Calculations on an O atom (in O2S; bonded to S, and to Si of the surface; accepting an H bond from O) of reacted SO2 (inserted into a surface Si-O bond) on amorphous SiO2 with a surface OH density of 4.1 nm⁻² (at a coverage of 0.69/nm²) with HSE06 ΔSCF on r2SCAN+rVV10 geometries (remark: its lab check passed, but had no case like this; one small patch, and a learned potential made the glass; the surface is metastable, as it has a lower form; other products may be lower) yield a core-level O 1s binding energy (from the vacuum level of the adsorbate-free surface, calibrated to one measured line) of 539.03 eV and a core-level O 1s binding-energy shift (relative to the substrate's own line) of 0.86 eV.
With HSE06 ΔSCF on r2SCAN+rVV10 geometries, we obtain for an O atom (bonded to C, and to Hf of the surface) of intact adsorbed Mo(CO)6 on surface-fluorinated (-111)-oriented monoclinic HfO2 (fluorine areal density 18.3 nm⁻²) (at a coverage of 0.76/nm²) (remark: its lab check passed, but had no case like this; the surface is metastable, as it has a lower form; a bond of the surface opens) a core-level O 1s binding energy (from the vacuum level of the adsorbate-free surface, calibrated to one measured line) of 539.72 eV and a core-level O 1s binding-energy shift (relative to the substrate's own line) of 1.77 eV.
Calculations on a surface O atom (bonded to 3 Al, and to Ti of the adsorbate; 0.1 Å below the adsorbate-free surface's top heavy atom; O-Al 1.82 to 2.07 Å, O-adsorbate Ti 1.96 Å; one of 2 alike) beside intact adsorbed TiCl4 on clean α-Al2O3(0001) slab (at a coverage of 0.73/nm²) with HSE06 ΔSCF on r2SCAN+rVV10 geometries (remark: its lab check passed, but had no case like this; partly dissociated, with a bond stretched by over 18%) yield a core-level O 1s binding energy (from the vacuum level of the adsorbate-free surface, calibrated to one measured line) of 536.39 eV and a core-level O 1s binding-energy shift (relative to the substrate's own line) of 1.15 eV.